Simulation summary

Compound, Space group, Case, Method, Result
tetragonal Li₂YBO₄, I-42m, -, r²SCAN, density 4.18 g/cm³; energy above competing phases 83 meV/atom; cohesive energy 5.94 eV/atom
rhombohedral Ba₃ZnO₄, R-3c, -, HSE06, calculated band gap 3.5 eV
monoclinic LuBiWO₆, Pc, -, r2SCAN with spin-orbit coupling, valley splitting of the valence edge in r2SCAN 0.000 meV
rhombohedral AgLuTe₂, R-3m, -, r2SCAN+rVV10, energy of formation -0.9 eV per atom
NiTeO4, P2/c, -, r²SCAN, largest atomic moment 1.65 μB; magnetisation 0.00 T; lead of parallel spins over the best other order -14 meV per magnetic atom
CoV2O6, P-1, -, r2SCAN+U, calculated band gap 2.3 eV
monoclinic FeSbO₄, Cm, -, PBE+U, volume 12 Å³ per atom
monoclinic Dy₃Re₂B₁₀, P2/m, -, PBE, volume 11 Å³ per atom
monoclinic Sc₄N₂S₃, C2/c, -, r²SCAN, electronic permittivity by r2SCAN 7.54
hexagonal Pd₂GaSi, P6₃/mmc, -, r²SCAN, density 8.44 g/cm³; energy above competing phases 146 meV/atom; cohesive energy 4.36 eV/atom; states at Fermi level 0.26 per eV per atom
rhombohedral NaNi₃BiS₂, R-3m, -, r2SCAN+rVV10, density 6.39 g/cm³; energy above competing phases 118 meV/atom; cohesive energy 3.91 eV/atom; states at Fermi level 0.47 per eV per atom
tetragonal Co₈Ni₃Cu₃, P4/mmm, "double counting: fixed, kelvin: 600", PBEsol+DMFT at 600 K with a fixed double counting, "magnetic ions' share of the states at the poorer edge of the gap by DMFT, taken as 0 if there is no gap or a wide band sets it 0.0 %"
monoclinic Tl₂HfCl₆, P2₁/c, -, r2SCAN+rVV10, energy of formation -1.8 eV per atom
orthorhombic LuY₂O₄Br, Cmcm, -, PBEsol, energy of formation -3.4 eV per atom
U4BN3, R-3m, -, r²SCAN, net moment 0.0 μB per atom
RhZn3, I4/mmm, no spin, r²SCAN, volume 13 Å³ per atom